Calculated properties

| formula | system | functional | remark | E_vac − E_CBM [eV] |
|---|---|---|---|---|
| In2Ga2SSe3 | atomically thin sheet, biaxially strained in plane by +2.4% | HSE06@PBE | doubtful | 4.51 |